Calculated properties

r2SCAN on r2SCAN+rVV10 geometries predicts that a surface Rh atom (bonded to 9 Rh; level with the surface's top heavy atom; one of 16 alike) of bare Rh(111) has a Bader atomic charge q(Rh) in the electronic ground state of -0.05 e and a net Bader charge of the core-ionized rhodium atom, core-hole charge included of -0.16 e.
r²SCAN predicts that rhodium interstitial in amorphous Ni50Zr50 (largest interstitial voids as initial sites, relaxed, arithmetic mean over sites) (remark: a learned potential made the glass) has an atoms-in-molecules (AIM) charge on Rh in its relaxed site of -1.46 e, a Bader volume of Rh at its equilibrium site of 21.2 Å³, a magnetic moment of Rh at its equilibrium site of 0.0 Bohr magnetons and a shortest Rh–X distance (X = any atom), relaxed geometry of 2.55 Å.
r2SCAN+rVV10 gives free-standing defect-free h-BN monolayer with one Rh adatom, at 2% biaxial tensile strain (at its landing site) a net Bader charge of Rh of 0.13 e, a Rh magnetic moment (Hirshfeld) of 0.93 Bohr magnetons, a net magnetic moment (spin) of 1 Bohr magnetons, a shortest Rh-N distance of 2.11 Å and a shortest Rh-B distance of 2.25 Å.
r²SCAN gives rhodium interstitial in amorphous Si3N4 (total cell charge +3, mean over cells of the lowest-energy site) (remark: a learned potential made the glass; charge or spin leaves the guest in some cells; the guest binds to a flaw of the glass in some cells) a net Bader charge of Rh of 0.90 e and a net magnetic moment (spin) of 0.5 Bohr magnetons.
r2SCAN+rVV10 gives one Rh atom on free-standing graphene with a divacancy whose 4 rim atoms are replaced by N (where it lands) a net Bader charge of Rh of 0.78 e and a shortest Rh-N distance of 1.94 Å.
r2SCAN+rVV10 predicts that lone rhodium adatom on suspended monolayer 1H-MoSe2 with one Mo and three of its coordinating Se atoms missing, cut from the upper surface (where the adatom comes to rest after approaching the upper face) has a net Bader charge of Rh of -0.12 e, a Rh magnetic moment (Hirshfeld) of 0.03 Bohr magnetons, a net magnetic moment (spin) of 1 Bohr magnetons, a shortest Rh-Se distance of 2.39 Å and a shortest Rh-Mo distance of 2.78 Å.
r²SCAN predicts that Rh substituted at the Ta position in non-crystalline Cu50Ta50 (site average) (remark: a learned potential made the glass) has a net Bader charge of Rh of -1.08 e, a Bader volume of Rh of 18.5 Å³, an on-site magnetic moment of Rh of 0.0 Bohr magnetons and a nearest-neighbour distance from Rh of 2.51 Å.
r²SCAN gives an extra Rh atom in amorphous fluorosilicate glass (SiOF) with 7% F (total cell charge -1, mean over cells of the lowest-energy site) (remark: the glass is a bond-switching model) a net Bader charge of Rh of -0.53 e and a net magnetic moment (spin) of 0 Bohr magnetons.
rev-vdW-DF2 predicts that single Rh atom on free-standing ML 1H-TaS2 with one empty S column (at its landing site) has a net Bader charge of Rh of -0.78 e, a Rh magnetic moment (Hirshfeld) of 0.00 Bohr magnetons, a net magnetic moment (spin) of 0 Bohr magnetons and a shortest Rh-Ta distance of 2.44 Å.
r2SCAN+rVV10 gives lone rhodium atom on a free-standing one-layer 1H-MoS2 membrane with a small pore of two neighbouring missing S columns (at its landing site) a net Bader charge of Rh of -0.09 e, a Rh magnetic moment (Hirshfeld) of 0.71 Bohr magnetons, a net magnetic moment (spin) of 1 Bohr magnetons, a shortest Rh-Mo distance of 2.47 Å and a shortest Rh-S distance of 2.56 Å.
r²SCAN gives Rh substituted at the W position in non-crystalline WN (site average) (remark: a learned potential made the glass) a net Bader charge of Rh of 0.21 e, a Bader volume of Rh of 14.9 Å³, an on-site magnetic moment of Rh of 0.0 Bohr magnetons and a nearest-neighbour distance from Rh of 2.01 Å.
r²SCAN predicts that rhodium interstitial in amorphous Ni55W45 (largest interstitial voids as initial sites, relaxed, arithmetic mean over sites) (remark: a learned potential made the glass) has an atoms-in-molecules (AIM) charge on Rh in its relaxed site of -0.62 e, a Bader volume of Rh at its equilibrium site of 15.6 Å³, a magnetic moment of Rh at its equilibrium site of 0.0 Bohr magnetons and a shortest Rh–X distance (X = any atom), relaxed geometry of 2.48 Å.
r²SCAN predicts that an interstitial Rh impurity in hydrogenated silicon carbonitride dielectric (amorphous SiCN:H, [H] = 39 at.%) (charge: +1, configurational average over supercells) (remark: the glass is a bond-switching model) has a Bader charge of Rh in the initial state of the migration of -0.24 e, a M_tot (initial state of migration) of 0 Bohr magnetons, a distance between Rh and the closest neighboring atom in the initial configuration for migration of 1.55 Å and a distortion energy of the amorphous matrix in the initial state of migration of 4.62 eV.